When ordered Cd₀.₂₅Zn₀.₇₅S₀.₅Te₀.₅ [Amm2, #38] (Imm2 atomic arrangement) is calculated with DFT (PBEsol), the energy difference ΔE with respect to the Cmm2 ordered configuration is 3.116 meV atom⁻¹.

We ran r2SCAN meta-GGA on ZrGe₂SiO₈ [Imm2, #44] and found that its energy difference ΔE with respect to the Cmm2 ordered configuration is -4.699 meV atom⁻¹.